Simulation summary

Pb3BrF5 (Pmn2_1) by DFT-PBE -> mass density 7.44 g cm⁻³, energy relative to the most stable decomposition products 37 meV per atom, atomisation energy per atom 3.88 eV/atom
Eu2RhPt (Amm2) by DFT-r2SCAN -> mass density 10.60 g cm⁻³, energy relative to the most stable decomposition products 94 meV per atom, atomisation energy per atom 4.56 eV/atom, DOS(EF) 1.65 per eV per atom
K2P3 (Fmmm) by a fit to the RPA's screening (on r2SCAN's bands) -> screening parameter μ 1.16 Å⁻¹
Nb4RhP (I422) by DFT-r2SCAN -> calculated bandgap energy 0.00 eV
bismuth trichloride (P2_1/m) by DFT-r2SCAN -> r2SCAN high-frequency relative permittivity 4.65
BaRh2Ga2 (I4/mmm) by DFT-r2SCAN -> K0 54 GPa
Eu4Ti3O10 (I4/mmm) by DFT-PBE -> mean atomic volume 12.7 Å³ per atom
Co2TcO4 (Imma) by r2SCAN+U -> net magnetic moment μ 0.43 μB/atom